Simulation summary

With r²SCAN+rVV10//rev-vdW-DF2, we obtain for atomic Si adsorbed on Rh(211) precovered with 4.5 Si per nm² (1.78 nm² cell) (remark: the same calculation in rev-vdW-DF2 missed its lab check on clean surfaces; the slab's lower magnetic state isn't used) an E_f (vs. SiH₄(g), H₂(g)) of -1.87 eV.
With DD-PBE0 on HSE06 geometries, we obtain for the Mg-Fe pair (Mg_Ga–Fe_Ga) in β-Ga₂O₃ (space group C2/m, no. 12) (charge -1, spin 5/2, on the Ga site with 6 O at a mean 2.00 Å and the Ga site with 6 O at a mean 2.00 Å, about C1 symmetry, nucleus: Ga with 4 O at 1.81 to 1.87 Å, 3.26 Å from the atom with the most spin) an e²qQ/h for ⁶⁹Ga of -17.7 MHz and a Voronoi spin population of the atom of 0.009 electrons.